## ordered BaZr₀.₅Ti₀.₅O₃ in Fm3̄m, P = 2.5 GPa
DFT (LDA) results
direction-averaged hole mass mh (harmonic mean): 1.161 m0

## Cd4HgS5 in Imm2, +2% biaxial strain in the (001) plane
DFT-PBEsol results
direction-averaged hole mass mh (harmonic mean): 0.195 m0
strain energy Es: 2.803 meV atom⁻¹
⟨σ∥⟩ (tension positive): 0.896 GPa

## ordered In₀.₆Al₀.₄P in R3m, +2.4% biaxial (0001) strain at constant perpendicular cell length
DFT-PBE results
direction-averaged hole mass mh (harmonic mean): 0.189 m0
strain energy Es: 13.41 meV atom⁻¹
⟨σ∥⟩ (tension positive): 3.552 GPa

## K₂Sn₂Se₅ in C2/c
DFT (LDA) results
remark: doubtful
direction-averaged hole mass mh (harmonic mean): 0.796 m0